## A15 V₃Sb (Pm3̄n)
r²SCAN results
plasma frequency: 1.87 eV
rms Fermi velocity: 2.11 ×10⁵ m/s
resistivity times mean free path: 31.4 ×10⁻¹⁶ Ω m²